PBEsol gives Ir4 Mo2 Nb1 Si4 Ta1 [Pm] ((001)-plane biaxial strain: -2.4%, cell clamped out of plane) (remark: doubtful) an energy relative to the unstrained cell of 34.52 meV/atom.

PBE gives spinel cobaltosic oxide ([001] axis strained uniaxially by -1.5%) (remark: doubtful) an energy relative to the unstrained cell of 0.302 meV/atom and a uniaxial stress, positive in tension of -0.684 GPa.

LDA predicts that Bi1 Sb1 Se3 [R3m] ([11-20] axis strained by -1.5%, remaining dimensions unchanged) has an energy relative to the unstrained cell of 1.965 meV/atom and a uniaxial stress, positive in tension of -1.594 GPa.

PET-OMat-S (machine-learned potential) predicts that O6 Si2 Ti1 [C222] ([001], [100] shear strain component = +4.5%) has an energy relative to the unstrained cell of 2.239 meV/atom and a shear stress of 1.160 GPa.

GFN1-xTB (tight binding) predicts that graphite (C) [P63/mmc] (+3% biaxial strain in the (0001) plane) has an energy relative to the unstrained cell of 66.05 meV/atom and a mean in-plane stress, positive in tension of 38.66 GPa.

LDA predicts that Cu2 Ga1 In1 O4 [P-3m1] ([1-100], [0001] shear strain component = +3.38%) has an energy relative to the unstrained cell of 0.767 meV/atom and a shear stress of 0.594 GPa.

PBEsol predicts that Ge1 Si1 [P3m1] ((0001)-plane biaxial strain: +3%, cell clamped out of plane) has an energy relative to the unstrained cell of 23.47 meV/atom and a mean in-plane stress, positive in tension of 5.439 GPa.

PET-OMAD-S (machine-learned potential) predicts that AlCu [P4/mmm] (+2% biaxial strain in the (110) plane) (remark: doubtful: it relaxed to a cell whose proportions differ from the given one's by over 8%) has an energy relative to the unstrained cell of 6.923 meV/atom and a mean in-plane stress, positive in tension of 4.012 GPa.

PET-OMat-S (machine-learned potential) gives InGaSb2 [P3m1] (-3% biaxial strain in the (0001) plane) an energy relative to the unstrained cell of 17.26 meV/atom and a mean in-plane stress, positive in tension of -2.849 GPa.

PET-MAD-S 1.6 (machine-learned potential) gives Sc1 Si2 V1 [Pmn2_1] (ε_biax = +1% in the (001) plane) an energy relative to the unstrained cell of 2.636 meV/atom and a mean in-plane stress, positive in tension of 2.707 GPa.

Tersoff (force field) gives 19H-carborundum ((11-20)-plane biaxial strain: +2.25%, cell clamped out of plane) an energy relative to the unstrained cell of 18.10 meV/atom and a mean in-plane stress, positive in tension of 12.54 GPa.

PET-OMAD-S+D3(BJ) (machine-learned potential) predicts that Ga2 S1 Se1 [P-6m2] ([1-100] axis strained uniaxially by +1%) has an energy relative to the unstrained cell of 0.630 meV/atom and a uniaxial stress, positive in tension of 0.925 GPa.